With WC, we obtain for a neutral Lu vacancy in LuCu5 in F-43m (24-atom cell, Cu-rich) (remark: doubtful: it includes the strain energy of another functional's geometry) a formation enthalpy of 2.44 eV.